First-principles data

Within PBEsol, a 2D form of Hf1 Se3 Te1 Ti1 (remark: doubtful) is found to have a density of states within about 0.2 eV of the Fermi energy of 0.275 states/eV per atom.
Fe1 Mn1 Ni5 Pt1 in No. 123 (-1% biaxial strain in the (100) plane) was studied in optB88-vdW, where its density of states within about 0.2 eV of the Fermi energy equals 0.778 states/eV per atom, its electron spin polarization in an energy window around E$_F$ equals -32.76 % and its largest local magnetic moment (spin contribution) equals 3.143 μ_B.
Al1 Bi2 O6 Ti1 in No. 123 was studied in revTPSS, where its density of states within about 0.2 eV of the Fermi energy equals 0.324 states/eV per atom.
Ge1 Si1 Ti2 in No. 47 (+2.4% biaxial strain in the (100) plane) was studied in LDA, where its density of states within about 0.2 eV of the Fermi energy equals 0.627 states/eV per atom, its strain-induced change in total energy equals 10.95 meV atom⁻¹ and its direction-averaged in-plane stress σ$_{ip}$ (positive for tension) equals 4.660 GPa.
Within PBE, SrCaCd4Bi4 in P2/m (remark: doubtful) is found to have a density of states within about 0.2 eV of the Fermi energy of 0.045 states/eV per atom.
Within PBE, Ir2Pd in I4/mmm (-1.5% uniaxial strain along [001]) is found to have a density of states within about 0.2 eV of the Fermi energy of 1.298 states/eV per atom, a strain-induced change in total energy of 2.426 meV atom⁻¹ and an applied uniaxial stress (σ > 0 for tension) of -3.822 GPa.
Within PW91, Al1 Sc2 in No. 194 (on the lattice of Sc2In) is found to have a density of states within about 0.2 eV of the Fermi energy of 1.298 states/eV per atom.
Within revPBE, Ba1 Hf1 O6 Ti2 in No. 123 is found to have a density of states within about 0.2 eV of the Fermi energy of 0.483 states/eV per atom.
VMoSiN in R3m (at 1.5 GPa) was studied in PBE, where its density of states within about 0.2 eV of the Fermi energy equals 0.713 states/eV per atom and its average electron speed at the Fermi level equals 3.094 10⁵ m/s.
In2 S1 Te1 in No. 166 was studied in LDA, where its density of states within about 0.2 eV of the Fermi energy equals 0.482 states/eV per atom and its average electron speed at the Fermi level equals 7.470 10⁵ m/s.
TaN in P-62m was studied in PBE, where its density of states within about 0.2 eV of the Fermi energy equals 0.098 states/eV per atom.
Within LDA, palladium diselenide in No. 164 (on the lattice of PdTe2) is found to have a density of states within about 0.2 eV of the Fermi energy of 0.438 states/eV per atom and an average electron speed at the Fermi level of 4.054 10⁵ m/s.
Within LDA (VWN), GST124 in No. 166 is found to have a density of states within about 0.2 eV of the Fermi energy of 0.315 states/eV per atom.
C1 N2 Nb2 W1 in No. 5 was studied in WC, where its density of states within about 0.2 eV of the Fermi energy equals 0.118 states/eV per atom.
Within PBE, half-Heusler MgCuSb in F-43m is found to have a density of states within about 0.2 eV of the Fermi energy of 0.144 states/eV per atom.
Cu1 O4 Zn3 in No. 12 (-1.5% biaxial strain in the (001) plane, other dimensions held) was studied in LDA, where its density of states within about 0.2 eV of the Fermi energy equals 0.194 states/eV per atom, its electron spin polarization in an energy window around E$_F$ equals -1.64 %, its largest local magnetic moment (spin contribution) equals 0.478 μ_B and its direction-averaged in-plane stress σ$_{ip}$ (positive for tension) equals -7.528 GPa.
La2Ni2In in P4/mbm (+1.5% shear strain between [110] and [001]) was studied in PBEsol, where its density of states within about 0.2 eV of the Fermi energy equals 0.661 states/eV per atom, its strain-induced change in total energy equals 0.624 meV atom⁻¹ and its shear stress τ equals 0.618 GPa.
Within PBEsol, Cd2 Cu1 Mn1 in No. 123 (-1.2% biaxial strain in the (001) plane) is found to have a density of states within about 0.2 eV of the Fermi energy of 0.633 states/eV per atom, an electron spin polarization in an energy window around E$_F$ of -50.28 % and a largest local magnetic moment (spin contribution) of 3.796 μ_B.
Mn3Se2 in P4mm was studied in WC, where its density of states within about 0.2 eV of the Fermi energy equals 0.917 states/eV per atom, its electron spin polarization in an energy window around E$_F$ equals -19.87 % and its largest local magnetic moment (spin contribution) equals 3.170 μ_B.
Within vdW-DF-C09, B2 Nb2 Ta1 in No. 127 (+4.5% biaxial strain in the (001) plane) is found to have a density of states within about 0.2 eV of the Fermi energy of 0.350 states/eV per atom.
Within WC, B2 Co3 Sc1 in No. 191 is found to have a density of states within about 0.2 eV of the Fermi energy of 0.552 states/eV per atom.
Within PBE, C3 Ge2 Si5 in No. 160 (at 5 GPa) (remark: doubtful: the k-mesh, or the interpolation on it, may be too coarse) is found to have a density of states within about 0.2 eV of the Fermi energy of 0.200 states/eV per atom.
copper in No. 225 (+1.6% uniaxial strain along [110], other dimensions held) was studied in LDA, where its density of states within about 0.2 eV of the Fermi energy equals 0.301 states/eV per atom and its average electron speed at the Fermi level equals 10.83 10⁵ m/s.
Al1 Co2 Ga1 in No. 123 (-0.8% biaxial strain in the (100) plane) was studied in WC, where its density of states within about 0.2 eV of the Fermi energy equals 0.527 states/eV per atom and its average electron speed at the Fermi level equals 2.543 10⁵ m/s.